Calculations on SnHgAg2Te2Se2 in C2, monoclinic with the study of doping limits (r2SCAN+rVV10, against HSE06's band edges) yield a p-type doping limit above the valence-band top of 0.20 eV and a n-type doping limit below the conduction-band bottom of -0.03 eV.

Calculations on ZB InP with the study of doping limits (r2SCAN+rVV10, against HSE06's band edges) yield a p-type doping limit above the valence-band top of -0.44 eV, a n-type doping limit below the conduction-band bottom of -0.85 eV and a lower doping limit of -0.85 eV.

With the study of doping limits (r2SCAN, against HSE06's band edges), we obtain for ordered Ba1.5Sr0.5CaWO6 in P1, triclinic a p-type doping limit above the valence-band top of 1.35 eV.

With the study of doping limits (r2SCAN+rVV10, against HSE06's band edges), we obtain for beta-GaS in P63/mmc a p-type doping limit above the valence-band top of -0.51 eV and a n-type doping limit below the conduction-band bottom of -0.17 eV.

Calculations on ScSiSe3 in P-31m with the study of doping limits (r2SCAN+rVV10, against HSE06's band edges) yield a p-type doping limit above the valence-band top of 0.64 eV, a n-type doping limit below the conduction-band bottom of -0.30 eV and a lower doping limit of -0.30 eV.

Calculations on Bi3SmO6 in Ia-3, cubic with the study of doping limits (r2SCAN, against HSE06's band edges) yield a p-type doping limit above the valence-band top of 0.64 eV.

With the study of doping limits (r2SCAN, against HSE06's band edges), we obtain for Ga4HgAs4S in R3m, rhombohedral a p-type doping limit above the valence-band top of 0.64 eV, a n-type doping limit below the conduction-band bottom of -0.07 eV and a higher doping limit of 0.64 eV.

Calculations on ordered Mg0.2Zn0.8Te in I-4, tetragonal with the study of doping limits (r2SCAN+rVV10, against HSE06's band edges) yield a p-type doping limit above the valence-band top of -0.28 eV and a n-type doping limit below the conduction-band bottom of 0.538 eV.

With the study of doping limits (r2SCAN, against HSE06's band edges), we obtain for In5P3Te3 in Cm, monoclinic a p-type doping limit above the valence-band top of 1.13 eV, a n-type doping limit below the conduction-band bottom of -0.29 eV and a lower doping limit of -0.29 eV.

With the study of doping limits (r2SCAN, against HSE06's band edges), we obtain for BiErO3 in Ibca, orthorhombic a p-type doping limit above the valence-band top of 0.54 eV and a n-type doping limit below the conduction-band bottom of 1.65 eV.

Calculations on SnCdCu2Te2S2 in C2, monoclinic with the study of doping limits (r2SCAN+rVV10, against HSE06's band edges) yield a p-type doping limit above the valence-band top of 0.10 eV and a n-type doping limit below the conduction-band bottom of 0.307 eV.

Calculations on RhAs2 in P21/c, monoclinic with the study of doping limits (r2SCAN, against HSE06's band edges) yield a p-type doping limit above the valence-band top of -0.95 eV, a n-type doping limit below the conduction-band bottom of -0.89 eV and a higher doping limit of -0.89 eV.

With the study of doping limits (r2SCAN, against HSE06's band edges), we obtain for YAG (Y3Al5O12) in Ia-3d a p-type doping limit above the valence-band top of 0.84 eV and a n-type doping limit below the conduction-band bottom of -0.16 eV.

With the study of doping limits (r2SCAN, against HSE06's band edges), we obtain for Zr3SnO8 in P2 a p-type doping limit above the valence-band top of 1.30 eV.

With the study of doping limits (r2SCAN+rVV10, against HSE06's band edges), we obtain for MgCu2P2S6 in R3, rhombohedral a p-type doping limit above the valence-band top of 0.21 eV, a n-type doping limit below the conduction-band bottom of 2.11 eV and a lower doping limit of 0.21 eV.

Calculations on ordered Mg0.8Zn0.2O in I4/m, tetragonal with the study of doping limits (r2SCAN, against HSE06's band edges) yield a p-type doping limit above the valence-band top of 0.24 eV, a n-type doping limit below the conduction-band bottom of 1.26 eV and a lower doping limit of 0.24 eV.